At the DFT-PBE level, a sheet of Br6 Cd2 Sn1 shows a mean nearest-neighbour distance of 2.838 Å, a thickness excluding van der Waals radii of 3.304 Å, an a-axis length of 4.144 Å, a b lattice parameter of 21.82 Å and an average distance from the Cd site to its 6 nearest neighbors of 2.829 Å.

At the PET-MAD-S 1.6 (machine-learned potential) level, Cd2 Mg1 S3 [P6₃mc] (+2% equibiaxial strain in (101̄0), other strain components zero) shows a strain energy E_s of 7.800 meV atom⁻¹ and an average in-plane stress (tensile positive) of 2.470 GPa.